## (101) surface of α-cristobalite SiO<sub>2</sub> with 4.9 Q³ silanols/nm², band of the skeletal bend at CH bonded to two C and Hf (the lower in wavenumber of 2 such; 2 modes per cell) at the reacting site after the step O-Hf(C5H5)(NMe2)(OH)* + H2O → O-Hf(C5H5)(OH)2* + HNMe2 (earlier: HfCp(NMe2)3 binds at O-H and loses NMe2 as HNMe2, then H2O replaces the grafted group's NMe2 with OH, releasing HNMe2), computational cell 1.6 nm² in area
r2SCAN+rVV10 results
remark: the product may have lower forms
share of the named motion in the band: 78 %